OsSi in Pm-3m, free-standing 1.25 nm thick (110) film, 6 atomic layers / PBEsol on rescaled r2SCAN geometries (remark: not checked against measurements) / excess energy with respect to bulk at 0 K: 0.262 eV per atom / effective surface energy γ$_{eff}$ at 0 K (excess energy per nominal area): 2.06 J/m²
elementary step BH$_3$* + Br* ⟶ BH$_2$* + HBr* on Br-precovered Mo(321) at 6.3 Br per nm², supercell area of 1.11 nm² / r2SCAN+rVV10//rev-vdW-DF2 (remark: not checked against measurements) / reaction energy relative to isolated adsorbed species, without coadsorbate interactions: 1.67 eV
cubic Au in Fm-3m, Ag on Au's site at the 1/2⟨110⟩ 60° dislocation, b = 1/2⟨110⟩, line direction ⟨110⟩, slip plane (111), defect spacing of 8.7 Å along the line / PBEsol / Ag nearest-neighbour distance in bulk: 2.88 Å / Löwdin atomic charge on Ag (bulk): 0.30 e
added Mo atom in a-MgSiO$_3$, charge state +3, E$_F$ at midgap, averaged over the lowest-energy site of each cell / r²SCAN (remark: not checked against measurements; a learned potential made the glass) / solution energy with bulk molybdenum as the reference state: 2.95 eV / E$_{sol}$ (ref. free Mo atom): -2.67 eV
wurtzite AlN in P63mc, Pd on Al's site, charge -2, spin 1/2, about Cs symmetry, nucleus: Pd with 4 N at 2.15 to 2.31 Å, part of the defect and with the most spin / HSE06 / atomic spin population (Voronoi partitioning): 0.718 electrons / spin-up minus spin-down p occupation in the atom's PAW sphere: 0.012 electrons / d-orbital spin population in the atom's PAW sphere: 0.644 electrons
(101) face of α-cristobalite (SiO$_2$) bearing 4.9 single silanols (≡Si–OH) per square nanometre, reaction O-GaMe2* + AcOH → O-GaMe(OAc)* + CH4 (co-reactant's ligand exchange; following O-H* + GaMe3 → O-GaMe2* + CH4; the grafted Ga is bonded to one O and one OH of the surface), cell area 1.63 nm² / transition-state theory on HSE06-D3(BJ)//r2SCAN+rVV10 (remark: r2SCAN+rVV10 missed its lab check on barriers) / log10 of the reaction rate per free site (s⁻¹) from the gas phase at 1 Torr and 200 °C: 2.9 / log10 of the reaction rate per free site (s⁻¹) from the gas phase at 1 Torr and 300 °C: 2.4 / log10 of the reaction rate per free site (s⁻¹) from the gas phase at 1 Torr and 400 °C: 2.2 / log10(k$_f$/s⁻¹) at 100 °C starting from the adsorbed pre-reaction complex: 3.1 / log10(k$_f$/s⁻¹) at 200 °C starting from the adsorbed pre-reaction complex: 5.1 / log10(k$_f$/s⁻¹) at 300 °C starting from the adsorbed pre-reaction complex: 6.4
pre-abstraction complex for IrH(CO)$_4$ + O → Ir(CO)$_4$ + OH (gas phase), triplet spin state / PBE0-D3(BJ)//ωB97X-D3(BJ) (remark: not checked against measurements; strong spin-orbit coupling is left out) / relative enthalpy at 298 K (vs. separated reactants): -27.4 kJ mol⁻¹
GaN, beryllium incorporated on the gallium sublattice complexed with a gallium monovacancy, charge -1, spin 3/2, about C1 symmetry, nucleus: Ga with 4 N at 1.93 to 1.96 Å, 1.93 Å from the atom with the most spin / HSE06 / ⁶⁹Ga quadrupole coupling constant: -12.6 MHz / η$_{EFG}$: 0.53 / atomic spin population (Voronoi partitioning): -0.004 electrons / site-projected net spin of s character (PAW sphere): -0.007 electrons / spin-up minus spin-down p occupation in the atom's PAW sphere: -0.011 electrons / d-orbital spin population in the atom's PAW sphere: 0.010 electrons
B–O bond cleavage in B(OH)$_2$-OSi(OH)$_3$ (a borosilicate glass cluster model) by H$_3$PO$_4$ in aqueous solution, 6 additional explicit H₂O, etchant at 1 mol L⁻¹, alternative pathway (associative) rather than the lowest found / ωB97M-V/C-PCM//B3LYP-D4 (remark: this method missed its lab check) / effective activation Gibbs energy at 25 °C (maximum rise above the lowest preceding minimum, reactants included): 74.2 kJ mol⁻¹
product complex of the gas-phase protolysis Rh(C2H4)2Cp + PH3 → Rh(C2H4)2(PH2) + CpH, spin multiplicity 1 / PBE0-D3(BJ)//ωB97X-D3(BJ) (remark: not checked against measurements) / relative enthalpy at 298 K (vs. separated reactants): 28.3 kJ mol⁻¹
V_O–H complex near the Si(001)/SiO$_2$ interface, distance from interface 1 into the amorphous SiO$_2$: 1.1 Å / HISS (remark: one site in one model; shallow levels aren't counted) / Fermi-level-independent charge state within the band gap of Si: 1 e
amorphous oxide with a metal composition of In:Ga:Zn = 2:1:1, O atom (bonded to 3 In and 1 Zn; to 2 In and 1 Zn without the defect; 2.52 Å from the defect) at an O vacancy with one H 2.3 Å away (charge -1; as H on metal; the missing O was bonded to 1 In and 2 Ga; the metals nearest to the vacant site are Ga at 1.7 Å, In at 1.7 Å, Ga at 2.2 Å, Zn at 3.2 Å and In at 3.2 Å) / r²SCAN (remark: not checked against measurements; a learned potential made the glass; it may ionize in a larger cell; metals trap two of the electrons, and in HSE06 such forms are almost never as stable as charge +1; without the cell's charged background, about 0.2 eV higher per unit of positive charge; with the core hole its sign may differ) / O 1s binding energy shift without final-state effects, relative to the O average in the defect-free film: -0.10 eV / O 1s binding energy shift without final-state effects, relative to the same atom in the absence of the defect: -0.06 eV
Sn on Ni's site in amorphous Ni50Zr50, mean over sites / RPBE on r2SCAN geometries (remark: not checked against measurements; a learned potential made the glass; only 2 sites gave a value; sites were chosen for an easy hop of the host's atom) / E$_m$ into a neighbouring V_Ni: 0.31 eV
hydroxylated wurtzite ZnO(0001) (5.6 bridging OH/nm²), C atom (in CHO; bonded to H and O, and to O of the surface) of reacted HCOOH (split into OH (on Zn) and CHO (on O and Zn)), adsorbed at a surface density of 0.92 × 10¹⁴ per cm² / r2SCAN ΔSCF on r2SCAN+rVV10 geometries (remark: not checked against measurements; the slab has an unscreened polarization field; other products may be lower) / C 1s initial-state CLS relative to the C bonded to H and 2 O in the free HCOOH molecule: -1.42 eV
hexagonal BN, magnesium incorporated on the boron sublattice complexed with nitrogen on the boron site, at the measured lattice, charge 0, spin 1/2, about C1 symmetry, nucleus: B with 3 N at 1.43 to 1.47 Å, 2.45 Å from the atom with the most spin / HSE06 / ¹¹B nuclear quadrupole coupling eQV_zz/h: 3.47 MHz / η$_{EFG}$: 0.30 / atomic spin population (Voronoi partitioning): 0.006 electrons / site-projected net spin of s character (PAW sphere): -0.001 electrons
gaseous Zr((CH3)3CNH)Cl3 / ωB97X-D3(BJ) / dipole moment μ: 3.98 D